{"formula": "Ti3NbIr", "sg": "P-1", "xc": "r²SCAN", "principal component of the electric field gradient at the iridium site [×10²¹ V/m²]": -12.5, "ηQ(Ir)": 0.35}
{"formula": "tetragonal Pd₉AuTe₂", "sg": "P4/mmm", "xc": "r²SCAN", "principal component of the electric field gradient at the gold site [×10²¹ V/m²]": 5.80, "ηQ(Au)": 0.00, "magnitude of the Au quadrupole coupling constant [MHz]": 76.7, "highest zero-field quadrupole resonance frequency of the Au nuclei [MHz]": 38.4}
{"formula": "Mg2TeSe", "sg": "I-42d", "case": "Mn on Mg's site, in the growth that favours it most", "xc": "r²SCAN+rVV10 with HSE06 band edges", "remark": "further charges may be stable", "energy of defect formation with the Fermi level at the gap centre [eV]": 0.17}
{"formula": "MnTaS4", "sg": "C2/m", "xc": "r²SCAN with spin–orbit coupling", "magnetocrystalline anisotropy K [MJ/m³]": 0.048, "anisotropy energy E_ani [meV per magnetic atom]": 0.035, "μ₀H_a [T]": 0.32, "magnetic hardness parameter": 0.64, "theoretical maximum energy product [kJ/m³]": 29}
{"formula": "rhombohedral AgBi(SO₄)₂", "sg": "R3̄", "case": "holes", "xc": "HSE06 with spin–orbit coupling", "absolute Seebeck coefficient S(T = 900 K) at doping level N = 1e+18 cm⁻³ [uV/K]": 820, "absolute Seebeck coefficient S(T = 900 K) at doping level N = 1e+19 cm⁻³ [uV/K]": 622, "absolute Seebeck coefficient S(T = 900 K) at doping level N = 1e+20 cm⁻³ [uV/K]": 423, "absolute Seebeck coefficient S(T = 900 K) at doping level N = 1e+21 cm⁻³ [uV/K]": 223}
{"formula": "single-layer PbI₂/Au(110)", "xc": "r²SCAN+rVV10 with HSE06 band edges", "remark": "this method failed a lab check: a barrier's change between two contacts, against spectra", "n-type Schottky barrier [eV]": 0.086}
{"formula": "orthorhombic CuTiSn₂S₅", "sg": "Cmc2₁", "xc": "r²SCAN+rVV10", "stiffness coefficient c12 [GPa]": 11.4, "stiffness coefficient c22 [GPa]": 32.3}
{"formula": "rhombohedral Er₇IrI₁₂", "sg": "R3̄", "xc": "r²SCAN+rVV10", "principal component of the electric field gradient at the iridium site [×10²¹ V/m²]": -5.02, "ηQ(Ir)": 0.00, "magnitude of the Ir quadrupole coupling constant [MHz]": 99.0, "highest zero-field quadrupole resonance frequency of the Ir nuclei [MHz]": 49.5}
{"formula": "Mn6RhPt", "sg": "P4/mmm", "xc": "r²SCAN with spin–orbit coupling", "orbital moment per Rh atom (M ∥ c) [μ_B]": 0.003}
{"formula": "rhombohedral MgTiMo(PO₄)₃", "sg": "R3c", "xc": "r²SCAN+U shifted to the HSE06 gap", "α_dir(589 nm) [per μm]": 8.5}
{"formula": "a-Sb₂₀Se₆₇Te₁₃", "xc": "r²SCAN with HSE06's shift", "computed E_Tauc [eV]": 1.190, "refractive index at 1550 nm": 3.210}
{"formula": "monoclinic Mn(SCN)₂", "sg": "C2/m", "xc": "r²SCAN with spin–orbit coupling", "orbital moment of Mn with magnetisation in the [−0.45 0 1] direction [μ_B]": 0.004, "μ_orb of Mn (spins ∥ b) [μ_B]": 0.001}
{"formula": "monoclinic Na₂SnIr₂S₆", "sg": "C2/m", "case": "193Ir Mössbauer spectrum", "xc": "r²SCAN", "Ir Mössbauer ΔEQ [mm/s]": 1.05, "principal component of the electric field gradient at the iridium site [×10²¹ V/m²]": 6.66, "ηQ(Ir)": 0.33}
{"formula": "triclinic Sr₂AgF₆", "sg": "P1̄", "xc": "r²SCAN", "splitting between the top valence band and the next same-spin band [eV]": 0.09}
{"formula": "2H-CuInO2", "sg": "P63/mmc", "xc": "GW (G0W0 from r²SCAN)", "computed E_gap [eV]": 1.78}
{"formula": "rhombohedral Na₃Ca₃OsO₈", "sg": "R3̄m", "xc": "r²SCAN", "principal component of the electric field gradient at the osmium site [×10²¹ V/m²]": -27.3, "ηQ(Os)": 0.00, "magnitude of the Os quadrupole coupling constant [MHz]": 567, "highest zero-field quadrupole resonance frequency of the Os nuclei [MHz]": 284}